First-principles data

crystal & symmetry & functional & remark & top zone-centre optical mode [cm^-1] \\
\hline
Ba2AuAs & Fm-3m & PET-OMat-S (machine-learned potential) & without LO-TO splitting & 93 \\